First-principles data

r2SCAN+rVV10 gives VPdTe6 (No. 2) a states at Fermi level with spin-orbit coupling of 0.42 per eV per atom. DFT-r2SCAN gives Ga4Au4Ba3 (No. 71) a states at Fermi level with spin-orbit coupling of 0.62 per eV per atom.